Compound & Symmetry & Case & Theory & Result \\
\hline
CaLaPt2As2 & P-3m1 & - & DFT-r2SCAN & width of the hyperbolic region 0.30 eV; avg. Im ε$_{inter}$ for λ from 800 to 2500 nm 21 \\
YAl$_4$Sn & F$\bar{4}$3m, no. 216 & - & DFT-r2SCAN & 4d orbital population per Y atom (occupied states) 2.3; band center ε_4d − E$_F$ of occupied Y states -1.99 eV; 3p orbital population per Al atom (occupied states) 2.1; band center ε_3p − E$_F$ of occupied Al states -3.54 eV; 5s orbital population per Sn atom (occupied states) 1.5; band center ε_5s − E$_F$ of occupied Sn states -6.19 eV \\
CuAlTeSe & Cc & - & DFT-r2SCAN & density-of-states mass of conduction electrons 0.15 mₑ; conduction band effective density of states N$_c$ at 300 K 1.4e+18 per cm³; energy separation to the next conduction band 0.31 eV; hole effective mass 0.59 mₑ; hole density-of-states effective mass 0.70 mₑ; N$_V$ (300 K) 1.5e+19 per cm³ \\
La$_4$PdCu$_3$ & Pmm2, no. 25 & - & DFT-r2SCAN & μ$_{0M}$ 0.016 T; spin polarization of the density of states at the Fermi level -1 % \\
MgSc4Se5 & I4/m & - & DFT-r2SCAN & average volume per atom 20 Å³ per atom \\
SrCoIrP$_2$ & I$\bar{4}$m2, no. 119 & recoil-free γ-ray resonance absorption by iridium-193 & DFT-r2SCAN & Ir Mössbauer isomer shift with respect to iridium metal 0.26 mm/s \\
CaAs$_2$I$_8$ & P$\bar{1}$, no. 2 & - & r²SCAN+rVV10 & calculated energy band gap 2.0 eV \\
InGa3Sn3 & R-3 & - & DFT-r2SCAN & average Bader charge of In 0.25 e; average Bader charge of Ga -0.12 e; average Bader charge of Sn 0.04 e \\
NaCaUCl$_6$ & P$\bar{3}$1c, no. 163 & - & r²SCAN+U & energy separation between the spin-up and spin-down valence band maxima 3.07 eV; conduction band edge splitting ΔE$_c$ between spin channels 0.44 eV \\
BaCoSb2 & Cmcm & - & r²SCAN+rVV10 & maximum spin moment within an atomic sphere 1.21 Bohr magnetons \\
Co5AlO8 & R-3m & - & r²SCAN+U & m$_e$* in the ab plane 1.0 mₑ; electron mass parallel to the c-axis 1.2 mₑ \\
RbCe$_2$O$_4$ & Cmcm, no. 63 & - & DFT-HSE06 & calculated minimum direct band gap 0.37 eV \\